Calculated properties

Mn2Fe5Co in P3m1, Zn substituting for Mn (next to 6 Fe and 6 Mn), 25% Zn; r2SCAN (remark: doubtful: the cells may be in different spin or electronic states, so their differences needn't come from the stated change); average nearest-neighbor distance at the 12-coordinate dopant site: 2.626 Å
ScZrNi2 in Fm-3m, No. 225, (1 1 0) slab, film thickness 4.5 Å; PBEsol; work function: 3.44 eV
Ti6Co7Al16 in Fm-3m, neutral Co vacancy (site 1 of 2), 29-atom cell; PBEsol; N(E) within ~0.4 eV of EF: 0.693 states/eV per atom
V3Mo in Cmcm, No. 63, (0 1 0) slab, film thickness 4.2 Å; EV93; work function: 4.01 eV
Fe4RuCo4Ni in Pm, No. 6; MACE-MPA-0 (machine-learned potential); cell volume per atom: 11.8 Å³/atom
La3Cu2BiO8 in P4mm, No. 99, Cr_Cu (site 1 of 2), sublattice concentration 1/4; r2SCAN (remark: doubtful: the average over energy may be far from the value at the Fermi level itself, and can even change the other way); N(E) within ~0.4 eV of EF: 0.151 states/eV per atom
Ta5Mo4Ni in P4/mmm, No. 123, (1 0 1) slab, film thickness 9.4 Å; r²SCAN+rVV10; surface energy σ: 3.65 J m-2
CaBe2Ge2-type TbIr2Si2; r²SCAN+SOC; N(E) within ~0.2 eV of EF: 0.472 states/eV per atom; largest on-site spin moment: 5.837 μB; largest single-atom μ_orb (magnitude): 0.418 μB [expt.: TbIr2Si2 (I, I4/mmm): ordered moment = 8.1 μB (for Tb)]
In3Ga2AlN6 in R3, No. 146, Cd_Ga (site 1 of 2), sublattice concentration 1/4; r2SCAN (remark: doubtful: the moment doesn't fit the electron count, so bands are partly filled on this k-mesh); total spin moment per cell: 0.747 μB; largest on-site spin moment: 0.126 μB
Cs2CuAuCl6 in I4/mmm, No. 139, O_Cl (next to 1 Au), sublattice concentration 1/18; PBEsol; calculated widest band gap in the vicinity of the Fermi level: 1.527 eV; calculated energy separation between the highest filled and lowest empty states: 0.319 eV
Hf2Rh6C in Fm-3m, No. 225, (1 1 1) slab, film thickness 9.2 Å; HSE06 (remark: doubtful: it includes the strain energy of another functional's geometry); surface energy σ: 2.50 J m-2
TaMo4N5 in Amm2, neutral N interstitial, 50-atom cell, from the pure elements; PBEsol; formation energy: 4.01 eV
TiGeN2O in Cc, No. 9, (0 1 0) slab, film thickness 12.0 Å; AM05 (remark: doubtful: it includes the strain energy of another functional's geometry); surface energy σ: 1.36 J m-2
Rb2KMnF6 in I4/m, No. 87, O_F (4-fold site), sublattice concentration 1/18; HSE06; calculated widest band gap in the vicinity of the Fermi level: 3.596 eV; calculated energy separation between the highest filled and lowest empty states: 3.596 eV; total spin moment per cell: 11 μB; largest on-site spin moment: 3.479 μB
ytterbium oxide selenide in P-3m1, No. 164; LAK; median energy of optical excitations: 7.771 eV
TaMoSe3Te in Cm, No. 8, sheet, 1 ML; rVV10; ionisation energy: 5.29 eV
SrPtZn in P6_3/mmc, No. 194, Ga_Zn, sublattice concentration 1/8; HSE06 (remark: doubtful); N(E) within ~0.4 eV of EF: 0.293 states/eV per atom
Pt3Ag5 in R-3m, No. 166, V_Pt⁰, platinum-rich, 32 atoms/cell; vdW-DF2 (remark: doubtful: it includes the strain energy of another functional's geometry); formation energy: 0.31 eV
HgSnBi2 in Fm-3m, No. 225, (1 1 0) slab, film thickness 8.1 Å; PET-OMAD-S (machine-learned potential); surface energy σ: 0.34 J m-2
Ti5Ge3 in P6_3/mcm, No. 193, Nb_Ti (8-fold site), sublattice concentration 1/20; HSE06; N(E) within ~0.4 eV of EF: 0.430 states/eV per atom
BaMnRuP2 in I-4m2, No. 119, (1 0 0) slab, film thickness 7.8 Å; SevenNet-l3i5 (machine-learned potential); surface energy σ: 0.88 J m-2
CoAu5, (101) film, thickness ≈ 11 Å, indexed as {331} in the underlying cubic cell, Ag substituted for the outermost Au; HSE06; N(E) within ~0.2 eV of EF: 0.285 states/eV per atom; spin polarisation near the Fermi level: -11.16 %; largest on-site spin moment: 2.409 μB
Ti3C2O in C2/m, No. 12, Mo_Ti (site 1 of 2), sublattice concentration 1/18; r2SCAN; energy of substitution: 2.25 eV
Sr2Ag2TeSBr2 in Imma; PBEsol; average electron effective mass: 0.21 m₀